Calculated properties

With ωB97X-D3(BJ), we obtain for gaseous Ta(NEt)Br3⁻ (doublet, anion of: tribromo(ethylimido)tantalum) a d(Ta–N) of 1.768 Å, a shortest centre–ligand Ta–Br bond distance of 2.518 Å, a longest Ta(center)–Br(ligand) distance of 2.549 Å, a smallest Br–Ta–Br valence angle of 92 °, a ∠(Br–Ta–Br)_max of 116 ° and a minimum Br-Ta-N angle of 108 °.
With ωB97X-D3(BJ), we obtain for the transition state of the gas-phase ligand exchange Ta((CH3)3CN)(N(CH3)2)3 + Si2H6 → TaH((CH3)3CN)(N(CH3)2)2 + CH3N(CH3)SiH2SiH3 (via the spin-singlet route) a Ta-N distance (breaking bond) of 2.23 Å, a Mayer bond order (MBO) of the Ta–N bond being broken of 0.48, a Si-H distance (breaking bond) of 1.67 Å, a Mayer bond order (MBO) of the Si–H bond being broken of 0.51, a distance between the Ta and H atoms of the bond being made of 2.06 Å and a Mayer bond order (MBO) of the Ta–H bond being formed of 0.40.
Calculations on an intermediate of the gas-phase ligand exchange Ta((CH3)3CN)(N(CH3)2)3 + AlH3 → TaH((CH3)3CN)(N(CH3)2)2 + AlH2(N(CH3)2) (singlet, with both the old and the new bonds) with ωB97X-D3(BJ) yield a length of the Ta–N bond that is cleaved in the reaction of 2.18 Å, a Mayer bond order for the tantalum–nitrogen bond that undergoes cleavage in the reaction of 0.59, a length of the Al–H bond that is cleaved in the reaction of 1.65 Å, a Mayer bond order for the aluminum–hydrogen bond that undergoes cleavage in the reaction of 0.62, a r_Ta–H (bond formed during the reaction) of 2.18 Å and a Mayer bond order (MBO) of the Ta–H bond created during the reaction of 0.27.
With ωB97X-D3(BJ), we obtain for gaseous Ta(NtBu)Cl3⁻ (doublet, anion of: (tert-butylimido)trichlorotantalum) a d(Ta–N) of 1.773 Å, a shortest centre–ligand Ta–Cl bond distance of 2.370 Å, a longest Ta(center)–Cl(ligand) distance of 2.411 Å, a smallest Cl–Ta–Cl valence angle of 89 °, a ∠(Cl–Ta–Cl)_max of 117 ° and a minimum Cl-Ta-N angle of 109 °.
Calculations on gaseous Ta(NMe2) (name: (dimethylamido)tantalum) with ωB97X-D3(BJ) yield a d(Ta–N) of 1.930 Å.
Calculations on the protolytic ligand substitution of TaF₅(g) with (CH₃)₂NNH₂(g) that produces Ta(CH₃N(CH₃)NH)F₄(g) and releases HF(g) with ωB97X-D3(BJ) yield a newly formed Ta–N bond distance in product 1 of 1.95 Å, a Mayer bond order between the newly bonded Ta and N atoms in the first product of 1.46, a Hirshfeld stockholder charge on the first product's tantalum atom of 0.86 e, an interatomic distance R(H-F) of the newly created bond in the second product of 0.93 Å and a MBO of the newly formed H–F bond in product 2 of 0.97.
With ωB97X-D3(BJ), we obtain for the product complex of the gas-phase protolysis Ta((CH3)3CN)(N(CH3)2)3 + HCl → Ta((CH3)3CN)(N(CH3)2)2Cl + HN(CH3)2 (singlet state) a length of the Ta–N bond that is cleaved in the reaction of 2.40 Å, a Mayer bond order for the tantalum–nitrogen bond that undergoes cleavage in the reaction of 0.36, a length of the H–Cl bond that is cleaved in the reaction of 2.62 Å, a Mayer bond order for the hydrogen–chlorine bond that undergoes cleavage in the reaction of 0.02, a r_Ta–Cl (bond formed during the reaction) of 2.45 Å and a Mayer bond order (MBO) of the Ta–Cl bond created during the reaction of 0.83.
Calculations on the homogeneous gas-phase conversion of TaF₅ to Ta(N(CH₃)₂)F₄ by ligand exchange with Al(N(CH₃)₂)3 releasing Al(N(CH₃)₂)2F with ωB97X-D3(BJ) yield a newly formed Ta–N bond distance in product 1 of 1.93 Å, a Mayer bond order between the newly bonded Ta and N atoms in the first product of 1.24, a Hirshfeld stockholder charge on the first product's tantalum atom of 0.91 e, an interatomic distance R(Al-F) of the newly created bond in the second product of 1.66 Å, a MBO of the newly formed Al–F bond in product 2 of 1.05 and a q_Hirshfeld(Al) in product 2 of 0.64 e.